When an In atom (bonded to 6 O; 2.63 Å from the defect) at interstitial H (charge +1; as a hydroxyl; nearest metals In at 2.4 Å, In at 2.6 Å, Ga at 2.9 Å, Ga at 3.0 Å and Zn at 3.2 Å) in amorphous InGaZnO4 of low density (5.24 g/cm³) is calculated with DFT (r2SCAN) (remark: such values missed their lab check, which had only other elements; a learned potential made the glass), the quadrupole coupling constant C_Q of ¹¹⁵In is -246 MHz and the asymmetry η_Q of the quadrupole coupling tensor is 0.79. We ran DFT (r2SCAN) on an In atom (bonded to 5 O; 2.54 Å from the defect) at interstitial H (charge +1; as a hydroxyl; nearest metals Zn at 2.5 Å, In at 2.5 Å, Zn at 2.8 Å, In at 2.8 Å and Zn at 2.8 Å) in amorphous mixed oxide of indium, gallium and zinc in the atomic proportions 1:3:6 (remark: such values missed their lab check, which had only other elements; a learned potential made the glass) and found that its quadrupole coupling constant C_Q of ¹¹⁵In is 232 MHz and its asymmetry η_Q of the quadrupole coupling tensor is 0.21. When an In atom (neighbours O at 2.06, 2.11, 2.15, 2.21, 2.21 and 2.57 Å; nearest metal In at 3.20 Å; 2.77 Å from the defect) at interstitial H (charge +1; as a hydroxyl; nearest metals In at 2.6 Å, In at 2.6 Å, In at 2.8 Å, In at 2.8 Å and In at 3.5 Å) in amorphous In2O3 is calculated with DFT (r2SCAN) (remark: such values missed their lab check, which had only other elements; a learned potential made the glass; the sign means little, as η is near 1), the quadrupole coupling constant C_Q of ¹¹⁵In is 192 MHz and the asymmetry η_Q of the quadrupole coupling tensor is 0.96. We ran DFT (r2SCAN) on an In atom (bonded to 6 O; 2.81 Å from the defect) at an O vacancy holding two H (charge 0; as two H on metals; the missing O was bonded to 1 In and 2 Ga; nearest metals Ga at 1.9 Å, Ga at 2.0 Å, In at 2.3 Å, In at 3.2 Å and Ga at 3.2 Å) in In-Ga-O in the amorphous phase (In:Ga at. ratio 3:1) (remark: such values missed their lab check, which had only other elements; a learned potential made the glass) and found that its quadrupole coupling constant C_Q of ¹¹⁵In is -306 MHz and its asymmetry η_Q of the quadrupole coupling tensor is 0.02. We ran HSE06 on r2SCAN geometries on an In atom (bonded to 6 O; 3.56 Å from the defect) at an O vacancy (charge 0; the missing O was bonded to 1 In, 1 Ga and 2 Zn; nearest metals Zn at 1.6 Å, Ga at 1.8 Å, Zn at 1.8 Å, In at 2.9 Å and Zn at 3.4 Å) in amorphous mixed oxide of indium, gallium and zinc in the atomic proportions 2:1:2 (remark: such values missed their lab check, which had only other elements; a learned potential made the glass) and found that its quadrupole coupling constant C_Q of ¹¹⁵In is 172 MHz. When an In atom (bonded to 5 O; 3.56 Å from the defect) at an O vacancy holding one H (charge -1; as H on metal; the missing O was bonded to 4 In; nearest metals In at 2.2 Å, In at 2.2 Å, In at 2.2 Å, In at 2.3 Å and In at 3.6 Å) in amorphous In-Ga-Zn oxide (In:Ga:Zn = 10:1:1) is calculated with HSE06 on r2SCAN geometries (remark: such values missed their lab check, which had only other elements; a learned potential made the glass; it may ionize in a larger cell; metals trap two of the electrons, and in HSE06 such forms are almost never as stable as charge +1; the sign means little, as η is near 1), the quadrupole coupling constant C_Q of ¹¹⁵In is 258 MHz. When an In atom (bonded to 6 O; 2.90 Å from the defect) at an O vacancy holding one H (charge -1; as H on metal; the missing O was bonded to 2 In and 1 Ga; nearest metals In at 1.7 Å, In at 1.8 Å, In at 2.1 Å, In at 3.0 Å and In at 3.6 Å) in amorphous mixed oxide of indium, gallium and zinc in the atomic proportions 4:1:1 is calculated with HSE06 on r2SCAN geometries (remark: such values missed their lab check, which had only other elements; a learned potential made the glass; it may ionize in a larger cell; metals trap two of the electrons, and in HSE06 such forms are almost never as stable as charge +1; the sign means little, as η is near 1), the quadrupole coupling constant C_Q of ¹¹⁵In is 145 MHz. We ran r2SCAN with semicore states on an In atom (bonded to 6 O at 2.13 to 2.26 Å) in In-Zn-O in the amorphous phase (In:Zn at. ratio 1:2) (pristine structure from quench run 2) (remark: such values missed their lab check, which had only other elements; a learned potential made the glass) and found that its quadrupole coupling constant C_Q of ¹¹⁵In is 150 MHz. When an In atom (with a share of the trapped electrons; neighbours O at 2.08, 2.11 and 2.14 Å; nearest metal In at 2.76 Å; 1.56 Å from the defect) at an O vacancy holding one H (charge -1; as H on metal; the missing O was bonded to 2 In and 1 Zn; nearest metals In at 1.6 Å, In at 2.1 Å, In at 2.2 Å, Zn at 2.6 Å and Zn at 3.1 Å) in amorphous In-Ga-Zn oxide (In:Ga:Zn = 3:1:1) is calculated with DFT (r2SCAN) (remark: such values missed their lab check, which had only other elements; a learned potential made the glass; it may ionize in a larger cell; metals trap two of the electrons, and in HSE06 such forms are almost never as stable as charge +1), the quadrupole coupling constant C_Q of ¹¹⁵In is 284 MHz and the asymmetry η_Q of the quadrupole coupling tensor is 0.70. We ran DFT (r2SCAN) on an In atom (bonded to 5 O at 2.02 to 2.25 Å) in amorphous mixed oxide of indium, gallium and zinc in the atomic proportions 5:1:3 (pristine structure from quench run 2) (remark: such values missed their lab check, which had only other elements; a learned potential made the glass; the sign means little, as η is near 1) and found that its quadrupole coupling constant C_Q of ¹¹⁵In is 194 MHz and its asymmetry η_Q of the quadrupole coupling tensor is 0.90. We ran LAK on r2SCAN geometries on an In atom (bonded to 6 O; 3.47 Å from the defect) at interstitial H (charge -1; as a hydroxyl; nearest metals In at 2.6 Å, In at 2.8 Å, Zn at 2.8 Å, In at 2.9 Å and Zn at 3.0 Å) in amorphous mixed oxide of indium, gallium and zinc in the atomic proportions 4:2:3 (remark: such values missed their lab check, which had only other elements; a learned potential made the glass; it may ionize in a larger cell; metals trap two of the electrons, and in HSE06 such forms are almost never as stable as charge +1) and found that its quadrupole coupling constant C_Q of ¹¹⁵In is -198 MHz. When an In atom (neighbours O at 2.01, 2.04, 2.22 and 2.51 Å; H at 1.89 Å; nearest metal In at 3.22 Å; 1.89 Å from the defect) at an O vacancy holding one H (charge +1; as H on metal; the missing O was bonded to 2 In and 2 Zn; nearest metals Zn at 2.0 Å, In at 2.2 Å, Zn at 2.2 Å, In at 2.3 Å and Ga at 3.7 Å) in amorphous mixed oxide of indium, gallium and zinc in the atomic proportions 5:1:6 is calculated with LAK on r2SCAN geometries (remark: such values missed their lab check, which had only other elements; a learned potential made the glass), the quadrupole coupling constant C_Q of ¹¹⁵In is -426 MHz and the asymmetry η_Q of the quadrupole coupling tensor is 0.21. We ran LAK on r2SCAN geometries on an In atom (bonded to 6 O; 3.87 Å from the defect) at an O vacancy holding one H (charge +1; as H on metal; the missing O was bonded to 4 In; nearest metals In at 2.2 Å, In at 2.3 Å, In at 2.5 Å, In at 2.7 Å and Zn at 2.9 Å) in In-Zn-O in the amorphous phase (In:Zn at. ratio 5:1) (remark: such values missed their lab check, which had only other elements; a learned potential made the glass; the sign means little, as η is near 1) and found that its quadrupole coupling constant C_Q of ¹¹⁵In is -214 MHz. When an In atom (bonded to 5 O; to 6 O without the defect; 2.62 Å from the defect) at an O vacancy (charge +2; the missing O was bonded to 3 In and 1 Zn; nearest metals In at 2.4 Å, Zn at 2.5 Å, In at 2.6 Å, In at 2.6 Å and In at 3.4 Å) in amorphous mixed oxide of indium, gallium and zinc in the atomic proportions 2:1:1 is calculated with LAK on r2SCAN geometries (remark: such values missed their lab check, which had only other elements; a learned potential made the glass), the quadrupole coupling constant C_Q of ¹¹⁵In is 251 MHz.